DFT results

compound	case	theory	remark	result
amorphous In-Ga mixed oxide with a molar In-to-Ga ratio of 1:5	O atom (bonded to 3 Ga; 3.89 Å from the defect) at an O vacancy (charge +2; the missing O was bonded to 3 Ga; nearest metals Ga at 1.9 Å, Ga at 2.2 Å, Ga at 2.8 Å, Ga at 3.0 Å and Ga at 3.3 Å)	r²SCAN	such values missed their lab check; a learned potential made the glass; includes a lasting rearrangement of the glass; the sign means little, as η is near 1	electric quadrupole coupling constant C_Q of the O-17 nucleus 5.15 MHz; electric field gradient asymmetry parameter 0.93
bare bixbyite In2O3(111)	C atom (bonded to 2 H, O and C) of intact adsorbed EtOH, coverage 0.56 per nm²	r2SCAN ΔSCF on r2SCAN+rVV10 geometries	not checked against measurements	C 1s core-level shift (CLS) vs. gas-phase EtOH C bonded to 2 H, O and C -0.24 eV; initial-state part of the C 1s shift (relative to C bonded to 2 H, O and C in gaseous EtOH) 1.05 eV; final-state (screening) part of the C 1s shift (relative to C bonded to 2 H, O and C in gaseous EtOH) -1.29 eV